Calculated properties

[RPBE//r2SCAN+rVV10] amorphous Si3N4 with 4.3 F and 4.3 NH per nm², etch step (*N)SiF3 + CHF3(g) → *N(CHF2) + SiF4(g) (CHF3 breaking the last Si-N back bond; once the site has reacted with 2 HF), at the Si that starts bonded to F at 1.57, F at 1.58, F at 1.58 and N at 1.67 Å, whose 1.67 Å bond breaks, 1.16 nm² cell (remark: r2SCAN+rVV10 missed its lab check on barriers; its edge-sharing tetrahedra may be unusually reactive; one patch of a glass that a learned potential made; one site of one small amorphous model; the surface is metastable, as it has a lower form): activation barrier (from the adsorbed state) = 3.02 eV, transition-state energy (relative to the separated reactants) = 3.13 eV, reverse barrier (from the adsorbed products) = 3.66 eV, overall barrier (largest rise from any state to a later one, desorption included) = 3.13 eV